DFT results

At the r²SCAN+rVV10//rev-vdW-DF2 level, Ni(CO) adsorbed on Al-terminated Ni2Al3(10-11) (remark: the same calculation in rev-vdW-DF2 missed its lab check) shows a ΔE_form (ref. Ni(s), CH4(g), H2O(g), H2(g)) of 1.12 eV.
According to r²SCAN+rVV10//rev-vdW-DF2, the Si(CH3)2(N(C(CH3)(NCH3))(CH3))–Co(0001) adsorption system (remark: the same calculation in rev-vdW-DF2 missed its lab check) has a ΔE_form (ref. CH4(g), NH3(g), SiH4(g), H2(g)) of 2.99 eV.